Computed values

At the DFT-r2SCAN level, Er2Zn17 in R-3m shows an Er 5d projected DOS at the Fermi level (states/eV per Er atom) of 0.65 and a Zn 3d projected DOS at the Fermi level (states/eV per Zn atom) of 0.006.
At the DFT-r2SCAN level, La2PdGa7 in P4mm shows a La 5d projected DOS at the Fermi level (states/eV per La atom) of 0.34, a La 4f projected DOS at the Fermi level (states/eV per La atom) of 0.097, a Pd 4d projected DOS at the Fermi level (states/eV per Pd atom) of 0.12, a Ga 4s projected DOS at the Fermi level (states/eV per Ga atom) of 0.052 and a Ga 4p projected DOS at the Fermi level (states/eV per Ga atom) of 0.18.